{"formula": "Sc2GeTe4", "sg": "P2/m, No. 10", "xc": "r2SCAN+rVV10", "average volume per atom [Å^3/atom]": 29.1}
{"formula": "TiTa2C3", "sg": "P-3m1", "xc": "r2SCAN", "net magnetic moment μ [μB per atom]": 0.00}
{"formula": "Sc4O5", "sg": "I4/m, No. 87", "xc": "r2SCAN", "300 K resistivity of 8-nm-wide square nanowires from r2SCAN, corrected for spin-orbit interaction where applicable [μΩ-cm]": 30.2, "Drude momentum relaxation time of electrons at 300 K in r2SCAN, with any spin-orbit coupling correction included [fs]": 9.1, "electrical resistivity due to phonon scattering at 77 K in the Ziman approximation, using r2SCAN with any correction for spin-orbit interaction [μΩ-cm]": 1.44, "Drude plasma frequency from r2SCAN, SOC-corrected where applicable [eV]": 4.23, "phonon-limited TCR at 300 K (r2SCAN, including any SOC correction) [% per K]": 0.460, "r2SCAN electrical resistivity anisotropy ratio (max/min, including any SOC correction)": 1.77}
{"formula": "VSb3O7", "sg": "P-1, No. 2", "case": "(01-2) slab", "xc": "r2SCAN+rVV10", "remark": "perhaps lowered by a distortion", "γ_surf [J m-2]": 0.47}
{"formula": "alpha-silver aluminum oxide", "xc": "r2SCAN", "incompressibility [GPa]": 175}
{"formula": "Li2CuSn", "sg": "F-43m, No. 216", "xc": "r2SCAN", "square root of the Fermi-surface average of v_F² [10⁵ m/s]": 10.48, "a-axis plasma frequency [eV]": 6.87, "intraband plasma frequency for b-axis polarisation [eV]": 6.87, "ωp,c [eV]": 6.87}
{"formula": "Sr3Al2As4", "sg": "C2/c, No. 15", "xc": "Boltzmann equation in the hybrid HSE06", "proportion of lattice thermal conductivity due to interband phonon tunnelling at 300 K (Boltzmann transport, HSE06) [%]": 10.18, "ratio of κL along the most conductive direction to that along the least conductive at 300 K (Boltzmann transport, HSE06)": 1.30, "lattice thermal conductivity along the least conductive direction at 300 K (BTE, HSE06) [W/mK]": 1.41, "HSE06-BTE average phonon linewidth normalized by frequency at 300 K [%]": 1.50, "average lattice thermal conductivity at 300 K (HSE06) [W/mK]": 1.69}
{"formula": "chalcopyrite CuBSe2", "sg": "I-42d, No. 122", "xc": "r2SCAN with independent particles and HSE06's gap, at long wavelengths", "zero-frequency birefringence at the independent-particle level": 0.037, "long-wavelength refractive index (IPA)": 2.83}
{"formula": "PKU-5 (Al4B6O15)", "case": "temperature: 300", "xc": "HSE06", "largest eigenvalue of the κl tensor at 300 K (HSE06 + BTE) [W/mK]": 22.70, "average lattice thermal conductivity without isotope scattering at 300 K from the Boltzmann transport equation using HSE06 [W/mK]": 14.38, "proportion of heat-carrying phonon scattering due to 4-phonon interactions at 300 K (Peierls-Boltzmann equation, HSE06 hybrid functional) [%]": 5.6, "phonon mean free path at 50% cumulative lattice thermal conductivity at 300 K (BTE, HSE06) [nm]": 78.4, "κL along a at 300 K (HSE06, BTE) [W/mK]": 10.14, "BTE-calculated LTC along the b axis at 300 K using HSE06 [W/mK]": 10.14}
{"formula": "CuCoBr4", "sg": "I-4", "xc": "r2SCAN", "formation energy per atom [eV/atom]": -0.51}
{"formula": "lautite (CuAsS)", "xc": "r2SCAN+rVV10", "ωp,c [eV]": 0.25, "plasma frequency maximized over polarization directions [eV]": 0.47}
{"formula": "Sr3TiVO7", "sg": "I4mm, No. 107", "xc": "r2SCAN+U", "remark": "the magnetic order is undecided", "net magnetic moment μ [μB per atom]": 0.00}
{"formula": "CuScAs2O7", "sg": "C2, No. 5", "xc": "r2SCAN", "remark": "without LO-TO splitting", "top zone-centre optical mode [cm-1]": 930}
{"formula": "Zn2SeS", "sg": "P-4m2", "xc": "a model fitted to full electron-phonon transport (PBEsol, on bands fitted to HSE06's)", "n-type PF_max (averaged over directions, model fitted to full electron-phonon matrix elements) [μW/(cm K²)]": 4.5}
{"formula": "Cu2Ga2Te3S", "sg": "C2, No. 5", "xc": "r2SCAN", "incompressibility [GPa]": 60}
{"formula": "MgBeSn2P4", "sg": "I-4, No. 82", "xc": "TASK", "computed energy gap [eV]": 1.82}